DFT results

FeRuSrO<sub>6</sub> (space group P-31c), (0001)-plane biaxial strain: -1.5% by HSE06 (remark: doubtful: two programs disagree under PBEsol) → strain energy 4.993 meV/atom
Ti<sub>2</sub>SrBaO<sub>6</sub> (space group P4mm), (001) plane strained biaxially by +1.6%, remaining dimensions unchanged by PBEsol → strain energy 7.510 meV/atom, half-trace of the in-plane stress tensor (compression negative) 6.290 GPa
Rh<sub>3</sub>MnHf<sub>4</sub> (space group P4/mmm), under uniaxial strain of +2.4% in the [110] direction, other dimensions fixed by PBEsol (remark: doubtful) → strain energy 7.413 meV/atom
GeO<sub>2</sub> (space group C2/m), under uniaxial strain of +1% in the [001] direction by PBEsol → strain energy 0.158 meV/atom, uniaxial stress (+ tensile, − compressive) 0.248 GPa
Sc4In2GaN7 (space group I4mm), +1.6% uniaxial strain along [001] by PET-OMAD-S (machine-learned potential) → strain energy 2.005 meV/atom, uniaxial stress (+ tensile, − compressive) 3.483 GPa
Ba4Sr3MgGe4 (space group Pm), +1.5% biaxial strain in the (001) plane by PBEsol → strain energy 1.994 meV/atom, half-trace of the in-plane stress tensor (compression negative) 0.669 GPa
Cu2CdHfSe4 (space group I-42m), -1% uniaxial strain along [001] by r2SCAN → strain energy 0.270 meV/atom, uniaxial stress (+ tensile, − compressive) -0.328 GPa
ordered HgSe<sub>0.125</sub>Te<sub>0.875</sub> (space group Pmm2), (001) plane strained biaxially by +2.4%, remaining dimensions unchanged by r2SCAN → strain energy 10.02 meV/atom, half-trace of the in-plane stress tensor (compression negative) 1.844 GPa
Bi<sub>4</sub>Sc<sub>2</sub>Ba<sub>3</sub> (space group C2/m), (100)-plane biaxial strain: -0.75% by PBEsol → strain energy 0.857 meV/atom, half-trace of the in-plane stress tensor (compression negative) -0.428 GPa
Ti4AlN3 (space group P63/mmc), +1% biaxial strain in the (10-10) plane by HSE12s → strain energy 2.461 meV/atom, half-trace of the in-plane stress tensor (compression negative) 4.861 GPa
TaMo7 (space group P4/mmm), -1.6% uniaxial strain along [110] by SevenNet-0 (machine-learned potential) → strain energy 1.611 meV/atom, uniaxial stress (+ tensile, − compressive) -1.963 GPa
Ta4SnC2Se (space group P-6m2), +1.5% uniaxial strain along [1-100] by PET-MAD-S 1.6 (machine-learned potential) → strain energy 1.743 meV/atom, uniaxial stress (+ tensile, − compressive) 2.400 GPa